Simulation summary

Ba4OSe3 (Pmm2)
functional: r2SCAN
r2SCAN gap without the coupling: 2.26 eV

TaWSi (Pnma)
functional: r2SCAN
shear modulus: 113 GPa
Young's modulus: 294 GPa
Poisson ratio: 0.31
density: 14.1 g/cm³
hydrostatic bulk modulus: 252 GPa
universal anisotropy index: 0.88

CaCo2F6 (P-31m)
functional: r2SCAN+U
mean spins with what they induce (Co): 3 μB

Tl5Nb2S4Br9 (Immm)
functional: r2SCAN+rVV10 shifted to the HSE06 gap
refractive index at 589 nm (along a): 2.40
refractive index at 589 nm (along b): 2.45
refractive index at 589 nm (along c): 2.57